Simulation summary

| compound | symmetry | case | functional | remark | result |
|---|---|---|---|---|---|
| O3 adsorbed on α-quartz SiO2(0001) with 9.7 geminal silanols per nm² | - | coverage 0.70 per nm², intact | r2SCAN+rVV10 | - | deformation energy of the surface 0.09 eV; deformation energy of the adsorbate 0.00 eV; interaction energy of the deformed adsorbate and surface -0.36 eV; nonlocal dispersion term of the adsorption energy -0.14 eV; zero-point energy change on adsorption 0.03 eV; highest harmonic wavenumber of the adsorbate 1234 cm-1 |
| ZrO2:Ca (Pca2₁, 3.12% cation-site substitution, 1.56% of O sites vacant for charge balance) | - | (001)-oriented film, ε = -1% (biaxial), one Zr31CaO63 special quasirandom structure, monodomain, x1 along the long cell axis, x3 along P referenced to fluorite | r2SCAN | not checked against measurements | piezoelectric constant e33 -0.96 C/m²; piezoelectric constant e31 -1.05 C/m²; piezoelectric constant e32 -1.81 C/m²; piezoelectric constant e15 -0.14 C/m²; piezoelectric constant e24 0.75 C/m² |
| surface reaction CH3OH(ad) → CH3O(ad) + H(ad) on ethylbenzene-modified Mo(110) (1.7 molecules nm⁻²) | - | 1.75 nm² cell, PhEt: ethylbenzene | r2SCAN+rVV10//rev-vdW-DF2 | not checked against measurements; the search may have missed a lower arrangement of the layer | reaction energy (each species adsorbed separately) -1.72 eV |
| ZrO2:Gd (Pca2₁, 6.25% cation-site substitution, 1.56% of O sites vacant for charge balance) | - | epitaxially strained to the (001) plane of the polar phase at -3% biaxial strain, in its own lowest-energy orientation, single Zr30Gd2O63 SQS | r2SCAN+rVV10 | not checked against measurements | shortest edge of the pseudocubic cell 4.935 Å; middle edge of the pseudocubic cell 5.118 Å; longest edge of the pseudocubic cell 5.348 Å |
| reaction NH3* + F* → NH2* + HF* on Si-terminated CoSi2(111) | - | - | harmonic transition-state theory on rev-vdW-DF2 | this method missed its lab check on barriers; a lower minimum lies just before the saddle | log10 of the forward rate constant in s⁻¹ (200 °C, per site at unit coverages) 0.4; log10 of the forward rate constant in s⁻¹ (300 °C, per site at unit coverages) 2.6; log10 of the forward rate constant in s⁻¹ (400 °C, per site at unit coverages) 4.1 |
| monoclinic HfO2 | - | C_O-Ba_Hf complex, charge state +2, 3-fold coordinated O site, C1 symmetry | RPBE at r2SCAN's lattice | the structure may be metastable in r2SCAN | mean distance from C to 2 O neighbours (for the defect's C) 1.322 Å |
| amorphous In-Ga-Zn oxide (In:Ga:Zn = 5:1:3) | - | H atom (of a hydroxyl; nearest O at 0.992 and 1.65 Å; its O has In at 2.13 Å (which has 6 O), In at 2.15 Å (4 O), In at 2.31 Å (5 O)) at interstitial H (charge -1; as a hydroxyl; nearest metals Ga at 2.4 Å, In at 2.4 Å, In at 2.7 Å, Ga at 2.9 Å and In at 2.9 Å) | LAK on r2SCAN geometries | such values missed their lab check, which had only other elements; a learned potential made the glass; the structure isn't a minimum in HSE06; metals trap two of the electrons, and in HSE06 such forms are almost never as stable as charge +1; includes a lasting rearrangement of the glass | quadrupole coupling C_Q of ²H 0.206 MHz; field-gradient asymmetry η 0.10 |
| an adlayer of PF3 on Ir(111) | - | 1.03 nm² cell | optB88-vdW//rev-vdW-DF2 | - | mean adsorption energy per adsorbate (negative if bound) (1.0 per nm²) -1.95 eV; mean adsorption energy per adsorbate (negative if bound) (1.9 per nm²) -1.96 eV; mean adsorption energy per adsorbate (negative if bound) (2.9 per nm²) -1.98 eV; mean adsorption energy per adsorbate (negative if bound) (3.9 per nm²) -2.02 eV; mean adsorption energy per adsorbate (negative if bound) (4.8 per nm²) -1.79 eV; mean adsorption energy per adsorbate (negative if bound) (5.8 per nm²) -1.58 eV |
| amorphous oxide of In and Zn in the atomic ratio 2:1 | - | H atom (neighbours Zn at 1.62 Å (which has 3 O), In at 2.13 Å (5 O), In at 2.23 Å (5 O); nearest O at 2.49 and 2.62 Å) at an O vacancy holding one H (charge +1; as H on metal; the missing O was bonded to 3 In and 1 Zn; nearest metals Zn at 1.8 Å, In at 2.1 Å, In at 2.3 Å, In at 2.6 Å and In at 3.4 Å) | LAK on r2SCAN geometries | such values missed their lab check, which had only other elements; a learned potential made the glass | quadrupole coupling C_Q of ²H 0.059 MHz; field-gradient asymmetry η 0.47 |
| H interstitial near the interface of pseudomorphic Al0.25Ga0.75N with GaN(0001) | - | 2.7 Å into the GaN from interface 1, the Ga face, (0001), of GaN against Al0.25Ga0.75N, bonded to 1 Ga + 1 N at charge +1, bonded to 3 Ga at charge -1, Fermi level at the VBM of GaN, against H2 molecules | r2SCAN | one site in one model; not checked against measurements | formation energy (charge +1) -0.07 eV; formation energy (charge 0) 2.93 eV; formation energy (charge -1) 4.42 eV |
| the gas-phase protolysis GeH4 + N2H4 → GeH3NHNH2 + H2 | - | - | ωB97X-D3(BJ) | - | reaction entropy at 298 K and 1 bar -13.5 J/(mol K); zero-point contribution to the reaction enthalpy -17.5 kJ/mol |
| CuAu-ordered GaAlAs2 | - | Pt_Ga, alloy with ordered site occupancies | r2SCAN | this charge state isn't settled | distance from the Pt atom to its nearest neighbour, As (charge +1) 2.44 Å; displacement of the Pt atom from the lattice site (charge +1) 0.03 Å; distance from the Pt atom to its nearest neighbour, As (charge 0) 2.44 Å; displacement of the Pt atom from the lattice site (charge 0) 0.09 Å; distance from the Pt atom to its nearest neighbour, As (charge -1) 2.45 Å; displacement of the Pt atom from the lattice site (charge -1) 0.08 Å |
| surface-fluorinated α-Al2O3(0001), 10.2 F nm⁻² | - | reaction Al* + NH3(g) → Al(NH3)* at a top Al atom (originally bonded to 3 F and 3 O), rebuilt surface, 1.37 nm² simulation cell | HSE06-D3(BJ)//r2SCAN+rVV10 | not checked against measurements; a state may be metastable; the starting site has a lower form; the surface has many rebuilt forms, and lower ones may exist | reaction energy of the ligand's uptake -2.25 eV |
| C | #227 | Mo_C, q = -1, S = 1/2, n_def = 1 × 10²⁰ cm⁻³, no scattering by free electrons or holes | r2SCAN + T-matrix and Boltzmann transport | this method missed its lab check on dopants that give free carriers; leaves out scattering by the defect's spin or reorientation; rough, as its electronic state depends on the k-points; the force constants are rough | lattice thermal conductivity at 300 K (free paths limited by boundaries to 20 nm) 60.6 W/(m K); lattice thermal conductivity at 300 K (free paths limited by boundaries to 100 nm) 157 W/(m K); lattice thermal conductivity at 300 K (free paths limited by boundaries to 1000 nm) 282 W/(m K) |
| RuSi | #221 | S_i diffusion, exposed to S2 at 1 bar, extrapolated from infinite dilution, ignoring compound formation | RPBE + harmonic transition-state theory on rescaled r2SCAN geometries and vibrations | not checked against measurements; the small cell strains the interstitial, raising its energy; the small cell strains the saddle, raising its energy | log10 of the permeability in atoms/(m s) (100 °C) -74.6; log10 of the permeability in atoms/(m s) (400 °C) -33.6; log10 of the permeability in atoms/(m s) (800 °C) -14.5 |
| GeO2 in non-crystalline form | - | reaction Ge-O + H2O → Ge-OH + H-O of one molecule with one Ge-O bond, for one representative 1.75 Å Ge–O bond, attacked Ge coordinated by 4 O, leaving O by 2 Ge, Ge–O–Ge angle 122° | rev-vdW-DF2 on r2SCAN+rVV10 geometries | the same calculation in r2SCAN+rVV10 missed its lab check on reaction energies; a learned potential made the glass; the attacked bond doesn't fully break | reaction energy (from the free gas and the empty glass, negative if favourable) 0.24 eV |
| Si(110), with one H on each top Si atom | - | etch step (*Si)(*SiH)2SiH + HBr(g) → (*Si)(*SiH)2SiBr + H2(g) (HBr replacing H), 1.25 nm² cell | HSE06-D3(BJ)//r2SCAN+rVV10 with a ωB97M-V cluster correction | not checked against measurements | adsorption energy before reaction (negative if bound) -0.12 eV; reaction energy (from the separated reactants to the separated products) -0.90 eV; reaction energy (from the separated reactants to the adsorbed products, before desorption) -0.18 eV |
| hexagonal close-packed Ti | - | V_Ti-Ge_Ti complex, at the lowest point of the migration energy curve | PBEsol | a rival form or path lies close; this method missed its lab check | relaxation volume -11.3 Å³ |
| NH2- and NH-covered beta-phase Si3N4(0001) (6.0 and 6.0 per nm², respectively) | - | surface N atom (bonded to 2 H and Si, and to Al of the adsorbate; donating an H bond to N; level with the adsorbate-free surface's top heavy atom; one of 2 alike) beside the adsorbed product of the step N-H* + AlMe2(OiPr) → N-AlMe(OiPr)* + CH4, surface coverage 0.67 nm⁻² | HSE06 ΔSCF on r2SCAN+rVV10 geometries | its lab check passed, but had no case like this; the product may have lower forms | core-level N 1s binding energy (from the vacuum level of the adsorbate-free surface, calibrated to one measured line) 402.74 eV; core-level N 1s binding-energy shift (relative to the substrate's own line) 2.30 eV |
| regular Si-O bond near the interface of orthorhombic Hf0.5Zr0.5O2(100) on amorphous SiO2 | - | 0.6 Å into the amorphous SiO2 from interface 1, total charge 0, reaction: among the atoms of Si-O + HF, a step that breaks Hf-O, Hf-O, Si-O, Si-F and O-H and forms Hf-O, Hf-O, Si-F, Si-O and O-H | RPBE | one path at one site in one model; a more direct path may be much lower; may include a change elsewhere in the stack; more than one step, with one saddle converged; not checked against measurements | energy of the transition state relative to the neutral site alone and HF in the gas 1.53 eV |
| CH4 on Si-terminated tetragonal MoSi2(112) with 14.5 preadsorbed O atoms per nm² | - | slab area 1.24 × 10⁻¹⁴ cm² per cell | rev-vdW-DF2 | the surface itself rearranges; the layer has a lower arrangement that the search missed; may include a further rebuilding of the surface | net Bader charge on the adsorbate 0.01 e; work function change on adsorption -0.09 eV; highest harmonic wavenumber of the adsorbate 3059 cm-1 |
| 2,2,6,6-tetramethyl-3,5-heptanedione (enol) adsorbed on bare W(110) | - | coverage 0.67 per nm², intact | r2SCAN+rVV10 | - | shortest bond from adsorbate C to surface W 2.20 Å; shortest bond from adsorbate H to surface W 2.15 Å; shortest bond from adsorbate O to surface W 2.00 Å; largest change in C-O bond length on adsorption 0.160 Å; largest change in C-C bond length on adsorption 0.123 Å; largest change in C-H bond length on adsorption 0.029 Å |
| CsCl-type NiAl Σ75 (3 -4 0)/(2 -11 10) asymmetric grain boundary (52.2°) decorated with C interstitials | - | MLFF-screened site, rank 56 out of 108 counting from the most stable, areal solute concentration 0.81 atoms/nm² | PBEsol | not checked against measurements | segregation energy from its most stable site in bulk NiAl (negative if bound) -0.82 eV |
| GaN (wurtzite), Ca content 16.7% and Ti content 16.7% of cation sites | - | relaxed lattice parameters and positions (zero stress), one Ga32Ca8Ti8N48 SQS, no configurational averaging | HSE06 | not checked against measurements | static permittivity perpendicular to c (at fixed strain) 11.29; static permittivity along c (at fixed strain) 13.87 |
| 4H-SiC | - | O_C-B_C complex, 4H polytype, charge 0, spin 1/2, on the hexagonal site of C and the quasi-cubic site of C, about Cs symmetry, nucleus: O with 3 Si at 1.81 to 1.88 Å, part of the defect, 2.63 Å from the atom with the most spin | HSE06 | - | net p spin on the atom (in its PAW sphere) 0.046 electrons |
| C at the Σ3 (112)[1-10] symmetric tilt grain boundary in fcc Rh | - | interstitial, 2.83 solute atoms per nm² | PBEsol + Landauer transport | the same calculation in r2SCAN missed its lab check on pure metals' clean boundaries; may not be converged | specific resistance added to the clean boundary's 0.005 fΩ m²; specific resistance 0.390 fΩ m²; mean electron reflection probability 47.3 %; Landauer conductance per area 1.211 ×10¹⁵ S/m² |
| native copper oxide modeled as Cu2O(100) with 5.6 bridging OH nm⁻² | - | bis(cyclopentadienyl)dimethylhafnium adsorbed, 1.43 nm² of surface per supercell | HSE06-D3(BJ)//r2SCAN+rVV10 | not checked against measurements | molecular adsorption energy (negative if bound) -1.11 eV |
| the gas-phase reaction V(OMe)4 + NH3 → V(NH2)(OMe)3 + MeOH | - | - | r2SCAN-D4//PBE0-D3(BJ) | not checked against measurements | reaction enthalpy at 298 K 54.1 kJ/mol |
| an isolated pair of neutral Sr and Tl atoms | - | lowest electronic state found, relative to the separate atoms | scalar-relativistic r2SCAN | not checked against measurements; lacks spin-orbit coupling, which matters here | interaction energy (1.8 Å apart) 13.66 eV; interaction energy (2 Å apart) 6.684 eV; interaction energy (2.2 Å apart) 3.024 eV; interaction energy (2.4 Å apart) 1.101 eV; interaction energy (2.6 Å apart) 0.138 eV; interaction energy (2.8 Å apart) -0.277 eV |
| defect complex of Sn_Ga and H near the interface of amorphous Al2O3 on amorphous InGa3Zn2O8 | - | 0.7 angstroms inside the InGa3Zn2O8 (amorphous) from interface 1 | r2SCAN | one site in one model; shallow levels aren't counted | stable charge with the Fermi level at the VBM of amorphous InGa3Zn2O8 2 e; stable charge with the Fermi level at the CBM of amorphous InGa3Zn2O8 0.00 e |
| HfC | #225 | copper diffusion via vacancies, replacing hafnium, with a hafnium-site vacancy as its partner | r2SCAN | not checked against measurements; a lower path may be missing; activation energies built on it missed their lab check | migration barrier (in all three dimensions) 4.78 eV; top of the highest hop in which the guest moves (above the lowest guest-vacancy pair) 3.92 eV |
| α-Ge | - | O_i-N_Ge complex, defect charge +1, lattice constants taken from experiment | r2SCAN | - | Bader charge of Ge (one atom 1.4 Å from the defect's centre) 0.96 e; Bader charge of Ge (mean over 2 atoms 2.4 Å from the defect's centre) 0.38 e; Bader charge of Ge (one atom 3.1 Å from the defect's centre) 0.54 e; Bader charge of Ge (one atom 3.3 Å from the defect's centre) 0.39 e; Bader charge of Ge (mean over 4 atoms 3.5 Å from the defect's centre) 0.00 e; Bader charge of Ge (mean over 2 atoms 4.0 Å from the defect's centre) 0.00 e |